Calculated properties

Task: estimate the r²SCAN result for HfTi₂Cu₃Ga₃ (No. 38).
Answer: mean distance from Ti to its 15 nearest neighbours 2.951 Å